Computed values

Cd5ZnSTe5 [Pmm2] by HSE06 -> calculated minimum direct band gap 1.494 eV, median ħω of optical transitions 5.384 eV
Fe₄Ir [I4/m], -2.4% (100) biaxial strain by PBEsol -> lattice constant c 2.767 Å, ρ_calc 11.99 g/cm³, mean nearest-neighbour (NN) spacing 2.414 Å, shortest Ir–neighbor distance in the first coordination shell 2.511 Å, longest Ir–neighbour distance in the first coordination sphere 2.893 Å, lattice strain Δd/d_0 of the (100) planes 2.609 %
LaIrCu [Imma] by LDA (remark: doubtful: it includes the strain energy of another functional's geometry) -> heat of formation -0.4 eV per atom
Au₂MgSiS₃Se [Cm] by evGW0@r²SCAN -> calculated minimum direct band gap 2.521 eV, median ħω of optical transitions 6.197 eV